With r2SCAN+SOC, we obtain for hexagonal Au₅Rb [P6/mmm, no. 191] (r2SCAN-optimized geometry) an average carrier speed at the Fermi level of 9.29 ×10⁵ m/s.
With PBEsol, we obtain for orthorhombic C₂ReY₂ [Pnma, no. 62] (r2SCAN-relaxed structure, b < a < c) an average carrier speed at the Fermi level of 3.31 ×10⁵ m/s.
Calculations on cubic Bi₂Pd₃S₂ [I2₁3, no. 199] (r2SCAN-optimized geometry) with PBEsol yield an average carrier speed at the Fermi level of 6.50 ×10⁵ m/s.
Calculations on hexagonal B₂Ir₃Lu [P6/mmm, no. 191] (r2SCAN-optimized geometry) with HSE06 yield an average carrier speed at the Fermi level of 6.78 ×10⁵ m/s.
Calculations on L21 AlHfPd₂ (r2SCAN-optimized geometry) with HSE06 (remark: the lattice has imaginary phonons at 295 K in one or more functionals) yield an average carrier speed at the Fermi level of 6.18 ×10⁵ m/s.
Calculations on orthorhombic BaPb [Cmcm, no. 63] (crystal structure from r2SCAN, cell edges c, a, b in order of increasing length) with LAK yield an average carrier speed at the Fermi level of 5.40 ×10⁵ m/s.
With PBEsol, we obtain for C14 Laves phase CaLi₂ [P6₃/mmc, no. 194] (r2SCAN-optimized geometry) an average carrier speed at the Fermi level of 5.98 ×10⁵ m/s.
Calculations on L12 Pt₃Zn (r2SCAN-optimized geometry) with r2SCAN+SOC yield an average carrier speed at the Fermi level of 4.30 ×10⁵ m/s.
With r2SCAN, we obtain for B33 nickel titanium [Cmcm, no. 63] (relaxed using the r2SCAN functional, a the shortest axis and b the longest) an average carrier speed at the Fermi level of 3.79 ×10⁵ m/s.
Calculations on cubic Ge₄Na₃Pt₄ [I4̄3m, no. 217] (r2SCAN-optimized geometry) with LAK yield an average carrier speed at the Fermi level of 6.79 ×10⁵ m/s.
Calculations on cubic HgY [Pm3̄m, no. 221] (r2SCAN-optimized geometry) with LAK yield an average carrier speed at the Fermi level of 6.21 ×10⁵ m/s.
With r2SCAN+SOC, we obtain for ScNi2Ga [Fm-3m] (r2SCAN structure) an average carrier speed at the Fermi level of 5.12 ×10⁵ m/s.
Calculations on Pd3In [Pm-3m] (r2SCAN structure) with HSE06 yield an average carrier speed at the Fermi level of 7.92 ×10⁵ m/s.
With HSE06, we obtain for BaAl2Si2 [Pnma] (r2SCAN structure, axes b < a < c) (remark: its Fermi surface is small, so slight doping could change this greatly) an average carrier speed at the Fermi level of 3.56 ×10⁵ m/s.
Calculations on hexagonal dipalladium silicide [P6̄2m, no. 189] (r2SCAN-optimized geometry) with PBEsol yield an average carrier speed at the Fermi level of 7.23 ×10⁵ m/s.
Calculations on hexagonal Ni₃Sn [P6₃/mmc, no. 194] (r2SCAN-optimized geometry) with r2SCAN+SOC yield an average carrier speed at the Fermi level of 4.17 ×10⁵ m/s.
Calculations on Ni2ZrAl [Fm-3m] (r2SCAN structure) with LAK (remark: the lattice has imaginary phonons at 295 K in one or more functionals) yield an average carrier speed at the Fermi level of 3.76 ×10⁵ m/s.
Calculations on tetragonal La₂MgNi₂ [P4/mbm, no. 127] (r2SCAN-optimized geometry) with HSE06 yield an average carrier speed at the Fermi level of 4.73 ×10⁵ m/s.
With HSE06, we obtain for tetragonal Hf₃Si₂ [P4/mbm, no. 127] (r2SCAN-optimized geometry) an average carrier speed at the Fermi level of 4.72 ×10⁵ m/s.
Calculations on hexagonal Al₅W [P6₃22, no. 182] (r2SCAN-optimized geometry) with r2SCAN yield an average carrier speed at the Fermi level of 8.19 ×10⁵ m/s.
Calculations on tetragonal Ni₂P₂Y [I4/mmm, no. 139] (r2SCAN-optimized geometry) with LAK yield an average carrier speed at the Fermi level of 5.67 ×10⁵ m/s.
With r2SCAN, we obtain for hexagonal NiSb₃Zr₅ [P6₃/mcm, no. 193] (r2SCAN-optimized geometry) an average carrier speed at the Fermi level of 3.60 ×10⁵ m/s.
Calculations on niccolite (nickel monoarsenide) (r2SCAN-optimized geometry) with LAK (remark: the lattice has imaginary phonons at 295 K in one or more functionals) yield an average carrier speed at the Fermi level of 7.92 ×10⁵ m/s.
Calculations on cubic Laves phase Ir₂Sc (r2SCAN-optimized geometry) with LAK (remark: the lattice has imaginary phonons at 295 K in one or more functionals) yield an average carrier speed at the Fermi level of 3.11 ×10⁵ m/s.